DFT results

Ba3InSn8 [P3m1] by DFT (r2SCAN) => ħω_p 2.29 eV, rms Fermi velocity ⟨v_F²⟩^(1/2) 4.63 ×10⁵ m/s, electrical resistivity times electron MFP 48.6 ×10⁻¹⁶ Ω m², minimum plasma frequency 2.10 eV, largest principal plasma frequency 2.63 eV, resistivity × MFP along the best axis 39.2 ×10⁻¹⁶ Ω m²
Ti3AgC [Cmcm, orthorhombic] by DFT (r2SCAN) => imaginary part of the interband dielectric function at 3 eV 11, imaginary part of the interband dielectric function at 5 eV 9.0
BaScGe [P4/nmm, tetragonal] by DFT (r2SCAN) => volume 30 A^3/atom
MgCu2-type GdAl2 by DFT (r2SCAN) => net magnetization 2.5 μ_B/atom; vs expt.: saturation moment per atom = 2.32 μB (C15)
K4Ru2OCl10 [I4/mmm, tetragonal] by GW (G0W0 from r2SCAN) => theoretical smallest direct band-gap energy Eg,dir 2.31 eV, renormalisation factor Z at the valence-band maximum 0.69, QP weight at the CBM 0.69, theoretical Eg^SOC 2.24 eV, theoretical spin-orbit-corrected direct band-gap energy 2.26 eV
Y2Ni3RhGa4 [P-4m2] by DFT (r2SCAN) => ħω_p 4.56 eV, rms Fermi velocity ⟨v_F²⟩^(1/2) 4.69 ×10⁵ m/s, electrical resistivity times electron MFP 11.8 ×10⁻¹⁶ Ω m², minimum plasma frequency 3.62 eV, largest principal plasma frequency 4.96 eV, resistivity × MFP along the best axis 9.66 ×10⁻¹⁶ Ω m²
Ti3TaCo4 [R-3m, rhombohedral] by DFT (r2SCAN) => maximum ρλ over the transport axes 12.5 ×10⁻¹⁶ Ω m², spin polarization of the current 37 %
TiAgZn6 [Amm2, orthorhombic] by DFT (r2SCAN) => average Bader charge of Ti 1.22 e, average Bader charge of Ag -0.30 e, average Bader charge of Zn -0.15 e